Computed values

We ran PET-OMAD-S (machine-learned potential) on Al$_{2}$InP$_{3}$ [P6$_{3}$22, hexagonal] ((10-10) in-plane biaxial strain of -1.2%) and found that its energy relative to the unstrained cell is 2.274 meV/atom and its mean in-plane stress, positive in tension is -1.769 GPa. When IBrCl$_{2}$ [P-1, triclinic] is calculated with vdW-DF3-opt2, the volume is 31.2 Å³/atom. We ran HSE06 on InGa$_{3}$AlAs$_{2}$Sb$_{3}$ [Cm, monoclinic] (under 1.5 GPa pressure) and found that its calculated band gap is 0.98 eV. When SrPb$_{5}$Te$_{6}$ [C2/m, monoclinic] (under 4.5 GPa pressure) is calculated with RS-DDH, the calculated smallest direct gap is 1.219 eV. We ran r²SCAN on In$_{4}$GaAs$_{3}$Sb$_{2}$ [R3m, rhombohedral] (under 1.5 GPa pressure) and found that its change in volume is -2.696 %. When Al$_{5}$As$_{4}$Sb [I-4, tetragonal] is calculated with PET-OMat-S (machine-learned potential), the volume is 24.8 Å³/atom. We ran RPA@r²SCAN on RuO2 [P42/mnm] and found that its formation energy is -1.04 eV/atom. As measured, it has a formation enthalpy of -306 kJ/mol (tetragonal, 298 K). We ran SevenNet-0 (machine-learned potential) on MgHfIrIn [F-43m] and found that its lowest optical phonon at the zone centre (negative if imaginary) is 40.57 cm⁻¹. We ran BEEF-vdW on YCo$_{2}$Ge$_{2}$ [I4/mmm, tetragonal] ((001) in-plane biaxial strain of -3%) and found that its lowest optical phonon at the zone centre (negative if imaginary) is 144.4 cm⁻¹. We ran MACE-MPA-0 (machine-learned potential) on In$_{2}$TeMoO$_{8}$ [Cmmm, orthorhombic] and found that its shear modulus (Hill average) is 70.93 GPa, its Young's modulus (Hill average) is 185.0 GPa, its Poisson's ratio (Hill average) is 0.304, its longitudinal speed of sound in a polycrystal is 6.355 km/s, its transverse speed of sound in a polycrystal is 3.370 km/s and its elastic Debye temperature is 478.4 K. We ran PET-MAD-S 1.6+D3(BJ) (machine-learned potential) on LiBa2CuP2 [P-6m2] and found that its bulk modulus is 52 GPa. When Ru$_{5}$Ag$_{3}$ [Amm2, orthorhombic] is calculated with PBEsol, the resistivity at 300 K is 72.4 μΩ cm. When CdBe$_{7}$S$_{5}$Se$_{3}$ [P3m1, trigonal] is calculated with r²SCAN (remark: without LO-TO splitting), the highest zone-center phonon is 637 cm-1. We ran HSE06 on FePt$_{2}$Ni [P4/mmm, tetragonal] (uniaxially strained by -1.5% along [001]) and found that its magnetic moment is 1.43 μB/atom. We ran HSE06 on Zn$_{2}$SnSiN$_{4}$ [I-4, tetragonal] ((001) in-plane biaxial strain of -1%) and found that its calculated smallest direct gap is 2.885 eV. When Mg2CdZnO4 [R-3m] (at 15 GPa) is calculated with revTPSS, the calculated smallest direct gap is 2.163 eV. We ran HSEsol on CoAl$_{4}$ [I4/m, tetragonal] and found that its density of states within about 0.2 eV of the Fermi level is 0.320 states/eV per atom. When tetragonal KRb3Ag4Se4 [#107] (sheared by +5.4% between the [001] and [110] axes) is calculated with r²SCAN, the energy relative to the unstrained cell is 2.460 meV/atom and the shear stress is 0.523 GPa. We ran PBEsol on Ca$_{2}$HfVSb$_{4}$ [P2/m, monoclinic] and found that its volume is 25.8 Å³/atom. When Tl$_{2}$VF$_{6}$ [Fm-3m, cubic] is calculated with PBEsol, the lowest optical phonon at the zone centre (negative if imaginary) is 16.74 cm⁻¹. When double perovskite Ba2ScTaO6 [Fm-3m] is calculated with MACE-MPA-0 (machine-learned potential), the volume is 14.4 Å³/atom. When Pd$_{2}$AsTe [P-6m2, hexagonal] is calculated with SCAN, the formation energy is -0.36 eV/atom. We ran HSE06 on Zn$_{5}$CdS$_{4}$Te$_{2}$ [Cm, monoclinic] and found that its energy of mixing from Zn3S2Te and Cd3S2Te in the Imm2 structure is 12.78 meV/atom. When Ta$_{2}$Mo$_{2}$CN [Pm, monoclinic] is calculated with SCAN (remark: doubtful: it includes the strain energy of another functional's geometry), the formation energy is -0.44 eV/atom.